Simulation summary

The reaction O-H* + WCl5 → O-WCl4* + HCl at a full inhibitor layer of bis(dimethylamino)dimethylsilane (bound by SiMe2(NMe2)2 + H* → SiC4H12N* + C2H7N; 2.1 per nm²) on amorphous SiO2 surface with an OH density of 4.1 nm⁻² (1.45 nm² supercell) was studied in optB88-vdW//r²SCAN+rVV10 (remark: not checked against measurements; an unconfirmed saddle; one patch of a glass that a learned potential made; the slab has a lower form), where its apparent barrier (transition state vs. separated reactants) equals -0.09 eV, its activation barrier relative to the adsorbed state equals 1.04 eV and its shift of the transition-state energy by the inhibitor, inhibited less uninhibited surface, each at its best site equals 0.46 eV.